DFT results

Zr replacing Ta (ZrTa) in tetragonal HfTaN (hafnium tantalum nitride) in P4/nmm, #129 (on 1 of 8 sublattice sites) was studied in r2SCAN, where its density of states within about 0.4 eV of the Fermi level equals 0.436 states/eV per atom.

A neutral Ga vacancy in MgPt2Ga in P63/mmc (32-atom cell, from the pure elements) was studied in PBEsol, where its formation energy equals 2.76 eV.

BaMnPF in P4/nmm was studied in PBEsol, where its density of states within about 0.4 eV of the Fermi level equals 0.590 states/eV per atom, its spin polarisation near the Fermi level equals -60.31 % and its largest spin moment on one atom equals 1.247 μB.

monoclinic BaCa3Ru4O12 (barium calcium ruthenium oxide) in Pm, #6 was studied in SevenNet-0 (machine-learned potential), where its volume equals 12.3 Å³/atom.